Computed values

formula	space group	case	method	remark	result
Bi2CaHg2Na2	#166	-	DFT (PBEsol)	without LO-TO splitting	maximum zone-center phonon frequency (no LO-TO splitting) 165 cm-1
ZrU2	#191	-	r2SCAN meta-GGA	-	average volume per atom 20.5 A^3/atom
NaAgGa2Se4	I-42m	-	MACE-MPA-0 (machine-learned potential)	-	lowest optical-branch frequency at the BZ center (negative for an imaginary mode) 43.16 cm-1
MnScAsO	#129	spins up-up-down-down	HSE03	-	net magnetic moment μ 0.04 μB/atom
GaHg2RbTe4	#23	-	GW (G0W0 from PBEsol)	-	calculated Eg^dir 1.938 eV
Zn3Mg2S2O3	#1	-	r2SCAN meta-GGA	-	CBM effective mass 0.25 mₑ
Cu4InGaAl2S8	Amm2	-	HSE06 hybrid DFT	-	calculated Eg^dir 2.004 eV; median ħω of optical transitions 7.218 eV
SnRaF6	#148	-	DFT (PBEsol)	-	E_form -3.08 eV/atom
Ga4Bi3N	Pm-3m	-	BEEF-vdW	without LO-TO splitting	maximum zone-center phonon frequency (no LO-TO splitting) 154 cm-1
Cd4PbTe5	#160	-	DFT (PBEsol)	-	direction-averaged hole mass mh (harmonic mean) 0.557 mₑ
SnNiRu2	#123	-	r2SCAN meta-GGA	-	lowest optical-branch frequency at the BZ center (negative for an imaginary mode) 69.38 cm-1
Ga2Al2S5Se	#5	-	HSE06 hybrid DFT	-	average volume per atom 18.1 A^3/atom